Calculated properties

compound  case  theory  molybdenum-chlorine distance in the transition-state geometry, for the bond that forms [Å]  lower bound on the imaginary-mode wavenumber of the transition state [cm-1]
Mo(110) with a terrace Cl coverage of 3.6 nm⁻²  etch step *MoCl + *Cl → MoCl2(g) (the Mo is an adatom, and takes Cl from the terrace), cell area 1.12 nm²  r2SCAN+rVV10  3.01  113